Calculated properties

Task: estimate the HSE06 with independent particles, at long wavelengths result for LiAgF4 [C2/c] (wavelength: 193).
Answer: zero-frequency refractive index n(0) from HSE06 bands in the IPA 1.72 and long-wavelength birefringence in the independent-particle approximation with HSE06 bands 0.251

Task: estimate the DFT-r2SCAN result for GaAlP₂ [I-42d].
Answer: G 54 GPa and Young's modulus E 136 GPa

Q: What does r2SCAN+rVV10 give for MgHg₂In₆P₅S₄ [I-4m2]?
A: The E_f is -0.46 eV/atom.

Task: estimate the r2SCAN+DMFT at 600 K with U = 6.2 eV, J = 0.76 eV and a fixed double counting, paramagnetic, with an assumed rate for phonons result for TmCr₆GaGe₅ [Pm] (u: 6.2, j: 0.76, double counting: fixed, bands: r2scan, kelvin: 600).
Answer: DMFT resistivity in the paramagnetic state at 600 K 138 μΩ cm

Task: estimate the r2SCAN+U result for Ti₅V₂O₁₃ [P-1].
Answer: E_f -3.09 eV/atom

Task: estimate the PBEsol with the coupling to phonons result for La₂YMg₂ [I4/mmm].
Answer: Sommerfeld constant γ 24.46 mJ/(mol K²)

Q: What does PBEsol, with the gap widened to HSE06's give for ZnBe3Se4 [I-42m] (carriers: holes)?
A: The high-frequency dielectric constant with the band gap corrected to the HSE06 value is 5.7 and the static dielectric constant ε_0 with a scissor correction to the HSE06 gap is 8.0.

Q: What does r2SCAN+rVV10 give for MgCdZn₂Te₄ [I-42m]?
A: The E_f is -0.64 eV/atom.

Task: estimate the r2SCAN's bands fitted to HSE06's (with spin-orbit coupling) result for Hg₂As₃P [P2₁2₁2₁] (temperature: 600, bands: hse06, carriers: holes, doping: 19).
Answer: energy gap E_g of the band structure used, at the HSE06+SOC level 0.83 eV

Q: What does DFT-HSE06 give for Sr₂AgInAsPH₂ [Pmna]?
A: The computed minimum direct energy gap is 1.75 eV.

Task: estimate the r2SCAN+U+rVV10 result for trivanadium heptaoxide [Pmm2].
Answer: V/N 11.9 Å³ per atom

Task: estimate the DFT-r2SCAN result for the (0 0 1) face of HgAl₂SiSb₄ [I-42m] (remark: may be polar).
Answer: E_surf 0.63 J m-2